{"formula": "bare rutile SnO₂(110)", "case": "ordered monolayer of the carboxylic acid C12H24O2 (R-COOH → RCOO* + H*, R = undecyl, H* on a surface anion), 1-molecule cell, 2.33 molecules/nm²", "xc": "rev-vdW-DF2", "remark": "this kind of calculation missed its lab check; sensitive to the slab's thickness; such tilts were far too large", "off-normal tilt of the molecular chains [degrees]": 67}
{"formula": "elementary step Mo(N(CH₃)₂)4* → Mo(CH₃NCH₂)(N(CH₃)₂)3* + H* on a CH₃-precovered (5.7 nm⁻²) Mo(110) slab", "case": "cell cross-section 1.75 nm^2", "xc": "RPBE//rev-vdW-DF2", "coverage-induced shift of the transition-state energy from its clean-surface value, both relative to the gas phase [eV]": 4.17}
{"formula": "HfZrO4", "sg": "Pc", "case": "Ga on Hf's site next to Ga on Hf's site, polar orthorhombic phase, Hf and Zr in alternate (001) planes, charge -1, spin 1/2, about C1 symmetry, nucleus: Hf with 7 O at 2.04 to 2.31 Å, 3.6 Å from the atom with the most spin", "xc": "HSE06", "remark": "this charge is never the stable one; the isotropic part lacks core polarization", "Hf-177 isotropic HFCC [MHz]": -7.31, "¹⁷⁷Hf dipolar HFC A_dip (A∥ = A_iso + 2A_dip) [MHz]": 0.59}
{"formula": "adsorbed CH₃C on the (100) surface of rhodium", "case": "cell cross-section 1.16 nm^2", "xc": "RPBE//rev-vdW-DF2", "average formation energy per adsorbate at a coverage of 10.3 nm⁻², relative to gas-phase CH₄ and H₂ [eV]": 2.45}
{"formula": "amorphous In₂O₃ (a-In₂O₃)", "case": "O atom (bonded to 4 In; 3.25 Å from the defect) at two interstitial H from a split H2 (charge 0; as one H on metal and a hydroxyl; the metals nearest to either H are In at 1.9 Å, In at 2.1 Å, In at 2.6 Å, In at 2.6 Å and In at 3.1 Å)", "xc": "r2SCAN", "remark": "not checked against measurements; a learned potential made the glass; includes a lasting rearrangement of the glass; with the core hole its sign may differ", "O 1s BE shift (initial state only) vs. mean O BE of the defect-free film [eV]": 0.16, "defect-induced initial-state shift in the O 1s binding energy of the same atom [eV]": -0.12}
{"formula": "H₃PO₄-induced splitting of the Si–N bond in a water-solvated silicon nitride cluster (SiF₃-NHSiH₃)", "case": "microsolvated by 6 extra waters, 1 mol/L etchant, associative route", "xc": "ωB97M-V/SMD//B3LYP-D4", "remark": "this method missed its lab check; ωB97M-V's Si-N barriers are far below those from measured etch rates", "activation free energy at 25 °C (largest rise from the reactants or any earlier minimum) [kJ/mol]": 44.0, "log10(k_Eyring/s⁻¹) per bond at 25 °C with 1 mol/L etchant": 5.1}
{"formula": "rocksalt magnesia", "case": "mercury at the magnesium position (HgMg), overall spin moment 1 μB when the defect charge is +1, 0 μB when it is 0", "xc": "HSE06", "remark": "such values missed their lab check", "structural relaxation energy of the q = +1 state from the atomic positions of the q = 0 state [eV]": 0.98, "Huang-Rhys parameter for charge state +1, from the relaxed geometry of charge state 0": 14, "effective phonon energy at charge +1, +1/0 configuration coordinate [meV]": 58, "structural relaxation energy of the q = 0 state from the atomic positions of the q = +1 state [eV]": 1.13, "Huang-Rhys parameter for charge state 0, from the relaxed geometry of charge state +1": 16, "effective phonon energy at charge 0, +1/0 configuration coordinate [meV]": 63}
{"formula": "4H-carborundum", "case": "beryllium at the carbon position (BeC), 4H polytype, charge +3, spin 1/2, on the quasi-cubic site of C, about C1 symmetry, nucleus: Si with 3 C at 1.82 to 1.89 Å and 1 Be at 2.24 Å, 3.4 Å from the atom with the most spin", "xc": "HSE06", "remark": "the isotropic part lacks core polarization", "²⁹Si A-tensor principal component of least magnitude [MHz]": -78.5, "²⁹Si A-tensor principal component of second-largest magnitude [MHz]": -80.4, "largest-magnitude principal value of the ²⁹Si hyperfine tensor [MHz]": -156}
{"formula": "Al(CH₃)₂* dissociating to Al(CH₃)* + CH₃* on Al/Cu-terminated θ-CuAl₂ (101)", "xc": "rev-vdW-DF2", "remark": "this method missed its lab check", "reaction barrier measured from the adsorbed reactant [eV]": 0.50}
{"formula": "monoclinic zirconium oxide", "sg": "P2₁/c", "case": "silicon-aluminum pair (SiZr–AlZr), charge 0, spin 1/2, about C1 symmetry, nucleus: Zr with 7 O at 2.04 to 2.36 Å, 2.16 Å from the atom with the most spin", "xc": "PBEsol on HSE06 geometries", "remark": "a lower, rearranged state exists; the isotropic part is numerically unsure by about 3 MHz; the isotropic part lacks core polarization", "⁹¹Zr Fermi contact term A_iso [MHz]": 7.10}
{"formula": "bare (010)-oriented β-Ga₂O₃ surface", "case": "Cl atom (in Cl3Zr; bonded to Zr) of reacted ZrCl4 (split into Cl3Zr (on Ga and O) and Cl (on Ga)), surface coverage 0.73 nm⁻²", "xc": "HSE06 ΔSCF on r2SCAN+rVV10 geometries", "remark": "not checked against measurements; the surface is metastable, as it has a lower form; other products may be lower", "Cl 2p3/2 XPS chemical shift referenced to the Cl atom bonded to Zr in the free ZrCl₄ molecule [eV]": -2.36}
{"formula": "SnS-type PbGeSSe monolayer with an upper Ge–Se sublayer and a lower Pb–S sublayer", "case": "initialized with a polar distortion and relaxed", "xc": "LDA", "remark": "not checked against measurements", "lattice constant along the armchair (AC) axis [Å]": 4.118, "zigzag-direction cell parameter [Å]": 4.015, "distance between the top and bottom atomic planes [Å]": 2.74, "metal off-centring along the armchair axis [Å]": 0.196, "2D in-plane polarization Pin [pC/m]": 199, "electric potential of the vacuum above relative to the vacuum below [V]": -1.065}